{"compound": "Hf(NMe2)4 adsorbed on bare NiSi(010), in the setting Pnma, whose b is the shortest axis", "system": "coverage 0.44 per nm², intact", "method": "vdW-DF2", "remark": "partly dissociated, with a bond stretched by over 18%; the thin slab distorts; the surface is metastable, as it has a lower form", "shortest Hf_ads–Si_surf bond distance [Å]": 2.92}
{"compound": "Hf(NMe2)4 adsorbed on bare C54-TiSi2(001)", "system": "coverage 0.64 per nm², intact", "method": "r2SCAN+rVV10", "remark": "the thin slab distorts; the surface is metastable, as it has a lower form", "shortest Hf_ads–Si_surf bond distance [Å]": 2.85, "shortest N_ads–Ti_surf bond distance [Å]": 2.11, "largest adsorption-induced change in Hf-N bond length [Å]": 0.315, "largest adsorption-induced change in C-N bond length [Å]": 0.028}